Calculated properties

(11-20)-oriented hexagonal FeCo7 surface in P-6m2, film thickness 6.1 Å; r²SCAN; mean nearest-neighbour distance 2.375 Å; film thickness (nucleus to nucleus) 5.260 Å; closest atom–atom distance 2.349 Å
monoclinic Hf2ZrTiS8 in Pm, 2D form, 1 monolayer; HSE06+D3; mean nearest-neighbour distance 2.488 Å; thickness between the outermost atoms 2.946 Å; lattice parameter a 3.581 Å; b-axis lattice constant 12.39 Å
(11-20)-oriented rhombohedral KGdS2 surface in R-3m, film thickness 8.1 Å; PBEsol; mean nearest-neighbour distance 2.754 Å; film thickness (nucleus to nucleus) 6.300 Å; closest atom–atom distance 2.591 Å
(001)-oriented cubic Sr2NF surface in Fd-3m, film thickness 7.9 Å; HSE06; mean nearest-neighbour distance 2.546 Å; film thickness (nucleus to nucleus) 5.414 Å; closest atom–atom distance 2.485 Å
(100)-oriented tetragonal NaMg2AlSe4 surface in I-42m, film thickness 12.6 Å; HSE06; mean nearest-neighbour distance 2.478 Å; film thickness (nucleus to nucleus) 12.29 Å; closest atom–atom distance 2.328 Å
TaIr2Ga, slab cut parallel to the (100) plane, ~8 Å slab cut parallel to {110} of the tetragonal parent structure, with In occupying the outermost Ga sites; PBEsol; mean nearest-neighbour distance 2.686 Å; thickness between the outermost atoms 7.072 Å; separation between a replacement atom and the closest atom in the rest of the thin film 2.865 Å
(100)-oriented tetragonal Pt4ZnAl3 surface in I4/mmm, film thickness 10.0 Å; r²SCAN; mean nearest-neighbour distance 2.584 Å; film thickness (nucleus to nucleus) 8.444 Å; closest atom–atom distance 2.452 Å
(110)-oriented tetragonal Mg5Rh4In surface in P4/mmm, film thickness 8.8 Å; r²SCAN; mean nearest-neighbour distance 2.674 Å; film thickness (nucleus to nucleus) 7.153 Å; closest atom–atom distance 2.593 Å
(11-20)-oriented trigonal CaBe2P2 surface in P-3m1, film thickness 9.3 Å; HSE06; mean nearest-neighbour distance 2.292 Å; film thickness (nucleus to nucleus) 7.617 Å; closest atom–atom distance 2.083 Å
Mg2Cd3S3Te2 in R3m, (11-20) surface, 6.4 Å film; HSE06; mean nearest-neighbour distance 2.518 Å; film thickness (nucleus to nucleus) 5.114 Å; closest atom–atom distance 2.360 Å
(10-11)-oriented rhombohedral ZrTa2Ir2Ga2 surface in R-3m, film thickness 11.1 Å; r²SCAN; mean nearest-neighbour distance 2.610 Å; film thickness (nucleus to nucleus) 10.02 Å; closest atom–atom distance 2.522 Å
orthorhombic WMoSSe3 in Pmc21, 2D form, thickness of 3 layers; HSE06+D3; mean nearest-neighbour distance 2.446 Å; thickness between the outermost atoms 16.44 Å; mean interlayer distance 6.537 Å